{"formula": "transition state for O diffusion into Si-terminated TaSi₂(101̄2)", "case": "9.8 oxygen atoms per square nanometre adsorbed (10 per cell), the most weakly bound one between its most stable site up to 2.15 Å deep and its most stable site 2.15 to 4.3 Å deep, the others staying on the surface", "xc": "rev-vdW-DF2", "remark": "the saddle leads to a state with a displaced host atom", "lower transverse-mode frequency of oxygen in the rigid-lattice approximation [cm^-1]": 363, "larger of the two oxygen normal-mode frequencies transverse to the reaction path with the host immobilized [cm^-1]": 604}